According to BEEF-vdW, a (001) slab of TiNiSi-type GePtTi (film thickness 15.0 Å) has a workfunction of 4.53 eV. According to SOGGA, a 2D sheet of Nb₂PtS₄Se₂ in C2/m, #12 (2L) has a workfunction of 5.23 eV. According to TM, a 2D sheet of 1T-tantalum carbosulfide (3L) has a workfunction of 5.37 eV. At the SOGGA level, a (101̄1) slab of Al₂Cr₂V₃ in R3̄m, #166 (film thickness 14.3 Å) (remark: doubtful) shows a workfunction of 4.28 eV. At the DFT (PBEsol) level, a (100) film of ScHf2Zn9 (about 8 Å thick (on the ordered crystal's own axes)) shows a workfunction of 4.15 eV. According to hybrid DFT (HSE06), a 2D sheet of MnTe₂ (manganese ditelluride) in P3̄m1, #164 (2L) has a workfunction of 5.06 eV. At the DFT (r2SCAN) level, a (110) slab of IrSeSn in P2₁/c, #14 (film thickness 8.6 Å) shows a workfunction of 5.20 eV. According to DFT (PBEsol), a (100) slab of CuMg₄Rh₃ in I4/mmm, #139 (film thickness 8.7 Å) has a workfunction of 4.11 eV. According to DFT (r2SCAN), a thin film exposing the (101̄0) face of Ga₄MgSr (roughly 12 angstroms thick, using the ordered phase's crystallographic axes, outermost gallium atoms replaced by indium) has a workfunction of 4.15 eV. At the optB88-vdW level, a (112̄0) slab of Ir₃Sn₂Ti₂ in R3m, #160 (film thickness 8.8 Å) shows a workfunction of 4.52 eV. At the hybrid DFT (HSE06) level, the (110) surface of Ca2LaY in P4mm (7.9 Å film) shows a workfunction of 2.80 eV. According to DFT (r2SCAN), a (010) slab of Ge₃NbTa₄ in I4/mcm, #140 (film thickness 10.1 Å) has a workfunction of 4.51 eV.